1. Y₂C₂Sb (space group C2/m): r2SCAN+rVV10 G-modulus 37 GPa, Young modulus 96 GPa
2. Ti₁₅Zr₈GeO₄₇ (space group P1): DFT-r2SCAN G-modulus 86 GPa, Young modulus 224 GPa
3. Ta₂HfN₂Se₂ (space group P3̄m1): DFT-r2SCAN G-modulus 48 GPa, Young modulus 116 GPa
4. Hf₃Sc₂N₆ (space group C2/m): DFT-r2SCAN G-modulus 143 GPa, Young modulus 347 GPa